Computed values

* ScB₂N₃ [No. 12]: PBE average volume per atom 9.1 Å3/atom
* Ga3Al2As5 [Imm2]: PBE0@PBE calculated bandgap energy 1.98 eV; vs expt.: Al0.40Ga0.60As (alloy, F-43m): band gap = 1.92 eV (film, 296 K, band-edge photoluminescence peak energy, composition by AES)
* ThNiIn [No. 189]: r2SCAN density of states N(E) averaged over approximately EF ± 0.4 eV 0.570 states/eV per atom
* InGaPAs [No. 160], neutral In-on-As antisite, -0.75% biaxial strain in the (0001) plane of the ordered structure, 28-atom supercell, referenced to the pure elements: PBE energy of formation 2.42 eV
* Ga₄Se₃S [No. 8], two-dimensional structure, 1L nanosheet: LDA me* 0.18 mₑ
* Hf2SSe2Te, sheet: r2SCAN+rVV10 VBM depth below vacuum 5.29 eV
* ScGaN₂ [No. 227]: PBEsol average volume per atom 10.3 Å3/atom
* PdPtGe [No. 6]: PET-OMat-S (machine-learned potential) average volume per atom 15.7 Å3/atom